Calculated properties

According to r²SCAN shifted to the HSE06 gap, Y₆O₅F₈ (P2₁/c) has a direct optical absorption onset E_onset at 1 μm⁻¹ of 7.22 eV, a computed absorption onset relative to the band gap of 0.42 eV, a direct optical absorption onset E_onset at 10 μm⁻¹ of 7.62 eV, a linear absorption coefficient (direct transitions, 589 nm) of 0.00 per μm and a limiting efficiency of a 0.5-micrometre-thick solar cell based on the direct absorption spectrum of 0.0 %. At the r²SCAN+U shifted to the HSE06 gap level, KBeCrO₃ (P2₁/m) shows a direct optical absorption onset E_onset at 1 μm⁻¹ of 4.94 eV, a computed absorption onset relative to the band gap of 0.07 eV, a direct optical absorption onset E_onset at 10 μm⁻¹ of 5.30 eV, a linear absorption coefficient (direct transitions, 589 nm) of 0.00 per μm and a limiting efficiency of a 0.5-micrometre-thick solar cell based on the direct absorption spectrum of 0.0 %. According to r²SCAN+rVV10 shifted to the HSE06 gap, Hg2BrF (Cm) has a direct optical absorption onset E_onset at 1 μm⁻¹ of 3.15 eV, a computed absorption onset relative to the band gap of 0.57 eV, a direct optical absorption onset E_onset at 10 μm⁻¹ of 3.15 eV, a linear absorption coefficient (direct transitions, 589 nm) of 0.00 per μm and a limiting efficiency of a 0.5-micrometre-thick solar cell based on the direct absorption spectrum of 2.5 %. According to r²SCAN+U shifted to the HSE06 gap, SrGdCoO₄ (I4mm) has a direct optical absorption onset E_onset at 1 μm⁻¹ of 3.39 eV, a computed absorption onset relative to the band gap of 0.25 eV, a direct optical absorption onset E_onset at 10 μm⁻¹ of 3.60 eV, a linear absorption coefficient (direct transitions, 589 nm) of 0.00 per μm and a limiting efficiency of a 0.5-micrometre-thick solar cell based on the direct absorption spectrum of 1.8 %. At the r²SCAN shifted to the HSE06 gap level, NaAuS₄O₁₄ (P2₁/c) shows a direct optical absorption onset E_onset at 1 μm⁻¹ of 3.73 eV, a computed absorption onset relative to the band gap of 0.05 eV, a direct optical absorption onset E_onset at 10 μm⁻¹ of 3.97 eV, a linear absorption coefficient (direct transitions, 589 nm) of 0.00 per μm and a limiting efficiency of a 0.5-micrometre-thick solar cell based on the direct absorption spectrum of 0.4 %. At the r²SCAN+rVV10 shifted to the HSE06 gap level, Mg(OH)Cl (P63mc) shows a direct optical absorption onset E_onset at 1 μm⁻¹ of 6.02 eV, a computed absorption onset relative to the band gap of 0.08 eV, a direct optical absorption onset E_onset at 10 μm⁻¹ of 7.91 eV, a linear absorption coefficient (direct transitions, 589 nm) of 0.00 per μm and a limiting efficiency of a 0.5-micrometre-thick solar cell based on the direct absorption spectrum of 0.0 %. According to r²SCAN shifted to the HSE06 gap, Fr₂SrNb₂O₇ (C2/m) has a direct optical absorption onset E_onset at 1 μm⁻¹ of 4.30 eV, a computed absorption onset relative to the band gap of 1.14 eV, a direct optical absorption onset E_onset at 10 μm⁻¹ of 4.65 eV, a linear absorption coefficient (direct transitions, 589 nm) of 0.00 per μm and a limiting efficiency of a 0.5-micrometre-thick solar cell based on the direct absorption spectrum of 0.0 %. According to r²SCAN shifted to the HSE06 gap, CuSc2(P2O7)2 (P21/c) has a direct optical absorption onset E_onset at 1 μm⁻¹ of 4.54 eV, a computed absorption onset relative to the band gap of 0.40 eV, a direct optical absorption onset E_onset at 10 μm⁻¹ of 7.65 eV, a linear absorption coefficient (direct transitions, 589 nm) of 0.00 per μm and a limiting efficiency of a 0.5-micrometre-thick solar cell based on the direct absorption spectrum of 0.0 %.